Calculations on NaCsPH in P3m1 with r2SCAN+rVV10 yield a volume of 26.8 Å³ per atom.
Calculations on VNpNaCl6 in P-31c with r2SCAN+U+rVV10 yield a volume of 25.7 Å³ per atom.
With DFT-r2SCAN, we obtain for Au4AgMn in P4/mmm a volume of 17.2 Å³ per atom.
Calculations on TeSe4 in Cc with r2SCAN+rVV10 yield a volume of 32.2 Å³ per atom.
Calculations on Ag2ScY in Fm-3m with DFT-r2SCAN yield a volume of 21.9 Å³ per atom.
With DFT-r2SCAN, we obtain for AlIr2Sc2 in Immm a volume of 17.7 Å³ per atom.
Calculations on CuNi2Fe3P6O24 in R3 with r2SCAN+U yield a volume of 11.8 Å³ per atom.
Calculations on MoCrB in Pmma with DFT-r2SCAN yield a volume of 10.7 Å³ per atom.